{"compound": "NbFeB₃", "space_group": "Cmcm, orthorhombic", "method": "r2SCAN", "energy of formation [eV/atom]": -0.55}
{"compound": "Nb₂RhAl₃", "space_group": "P6₃/mmc, hexagonal", "method": "r2SCAN", "resistivity times mean free path along worst axis [×10⁻¹⁶ Ω m²]": 19.5}
{"compound": "ScNiRhAu", "space_group": "Pmmm, orthorhombic", "method": "r2SCAN", "states at the Fermi level [per eV per atom]": 0.75}
{"compound": "TiMnSn", "space_group": "P6₃/mmc, hexagonal", "method": "r2SCAN", "states at Fermi level with spin-orbit coupling [per eV per atom]": 0.56}
{"compound": "SrBi₅", "space_group": "Cmmm, orthorhombic", "method": "r²SCAN+rVV10", "volume [Å³/atom]": 31.8}
{"compound": "Y2Ru2Ga", "space_group": "Immm", "method": "r2SCAN", "interband ε2 (0.5 eV)": 45, "interband ε2 (0.75 eV)": 33, "interband ε2 (1 eV)": 40, "interband ε2 (1.25 eV)": 37, "interband ε2 (1.5 eV)": 23, "interband ε2 (2 eV)": 16}
{"compound": "Bi₂NiTcO₆", "space_group": "P2₁/c, monoclinic", "method": "r²SCAN+U", "mean Bader charge (Bi) [e]": 1.98, "mean Bader charge (Ni) [e]": 1.34, "mean Bader charge (Tc) [e]": 2.05, "mean Bader charge (O) [e]": -1.22}
{"compound": "RhGeTe₃", "space_group": "R-3, rhombohedral", "method": "r²SCAN+rVV10", "field gradient Vzz (Te) [×10²¹ V/m²]": 36.1, "field gradient's asymmetry (Te)": 0.48}
{"compound": "Au₂InSn", "space_group": "Pmmn, orthorhombic", "method": "r2SCAN", "electrons per atom (filled shells, Sn 5s)": 1.7, "band centre from the Fermi level (filled shells, Sn 5s) [eV]": -7.11, "electrons per atom (filled shells, Sn 5p)": 2.6, "band centre from the Fermi level (filled shells, Sn 5p) [eV]": -3.36}
{"compound": "Ba₇Nb(BO₃)₆", "space_group": "R-3, rhombohedral", "method": "r2SCAN", "field gradient Vzz (Nb) [×10²¹ V/m²]": -12.0, "field gradient's asymmetry (Nb)": 0.00, "quadrupole coupling size (Nb) [MHz]": 93.0, "highest NQR line (Nb) [MHz]": 15.5, "field gradient Vzz (B) [×10²¹ V/m²]": 2.58, "field gradient's asymmetry (B)": 0.38}
{"compound": "Tl₃OsCl₇", "space_group": "Cm, monoclinic", "method": "r²SCAN+rVV10", "distance to the next valence band of its spin [eV]": 0.38}
{"compound": "PdPtSbO₆", "space_group": "C2/c, monoclinic", "method": "r2SCAN", "electrons per atom (filled shells, Pd 4d)": 8.2, "band centre from the valence band top (filled shells, Pd 4d) [eV]": -3.12, "electrons per atom (filled shells, Pt 5d)": 7.6, "band centre from the valence band top (filled shells, Pt 5d) [eV]": -4.21, "electrons per atom (filled shells, Sb 5s)": 0.7, "band centre from the valence band top (filled shells, Sb 5s) [eV]": -8.71}
{"compound": "Y₃ScGa₂", "space_group": "Ibam, orthorhombic", "method": "r2SCAN", "elastic constant (C44) [GPa]": 38.7, "elastic constant (C55) [GPa]": 21.5, "elastic constant (C66) [GPa]": 38.9}
{"compound": "ordered TiTe₀.₅Se₀.₅", "space_group": "P2₁/c, monoclinic", "method": "r2SCAN", "electrons per atom (filled shells, Ti 3d)": 3.0, "band centre from the Fermi level (filled shells, Ti 3d) [eV]": -1.83, "electrons per atom (filled shells, Te 5s)": 1.7, "band centre from the Fermi level (filled shells, Te 5s) [eV]": -12.34, "electrons per atom (filled shells, Te 5p)": 4.6, "band centre from the Fermi level (filled shells, Te 5p) [eV]": -3.99}
{"compound": "Pd₂CuGa", "space_group": "I4/mmm, tetragonal", "method": "r2SCAN", "states at the Fermi level [per eV per atom]": 0.23}
{"compound": "KCdBr₂F", "space_group": "P2₁/m, monoclinic", "method": "r²SCAN+rVV10", "electrons per atom (filled shells, F 2p)": 5.8, "band centre from the valence band top (filled shells, F 2p) [eV]": -2.04}